formula & space group & system & theory & remark & formation energy [eV/atom] \\
\hline
C3 Mo1 Nb1 Ta2 & Pm, no. 6 & - & DFT-r2SCAN & - & -0.51 \\
ordered In0.8Ga0.2Sb0.4P0.6 & Cm, no. 8 & - & PET-OMAD-S (machine-learned potential) & - & -0.13 \\
Nb3S3TeSe2 & - & sheet & DFT (LDA) & - & -0.93 \\
Ca1 Cu2 Zn3 & Cmmm, no. 65 & - & DFT (LDA) & doubtful: it includes the strain energy of another functional's geometry & -0.22 \\
ordered W0.5Mo0.5S2 & Cm, no. 8 & - & vdW-DF-cx & doubtful: it includes the strain energy of another functional's geometry & -1.07 \\
Hf1 S5 Se1 Sn2 & Cm, no. 8 & 2D slab, 1 layer & PET-OMat-S+D3(BJ) (machine-learned potential) & - & -0.76 \\
In3Ga2P5 & I-4m2 & - & DFT-PBE & - & -0.29 \\
Au4 I1 N1 & I-4m2, no. 119 & - & DFT-PBEsol & - & 0.52 \\
Al1 In5 P6 & Pm, no. 6 & - & optB88-vdW & doubtful: it includes the strain energy of another functional's geometry & -0.29 \\
K3NaGa6 & I4mm & - & DFT (LDA) & - & -0.17 \\
Pb1 S1 Sn1 Te1 & R3m, no. 160 & - & SevenNet-l3i5 (machine-learned potential) & - & -0.40 \\
ordered Ge0.5Si0.5O2 & P2, no. 3 & - & MACE-MPA-0+D3(BJ) (machine-learned potential) & - & -2.41 \\
C3 Ge1 Si3 Sn1 & P3m1, no. 156 & - & DFT (LDA) & - & 0.38 \\
Mg4 O7 Zn3 & R3m, no. 160 & - & DFT-PBE & - & -2.11 \\
Hf1 Nb1 Si8 Ti4 Zr2 & Pmm2, no. 25 & - & DFT-PBE & - & -0.48 \\
Co2 Fe1 Mn2 Ni7 & Pm, no. 6 & - & DFT-PBEsol & - & -0.05 \\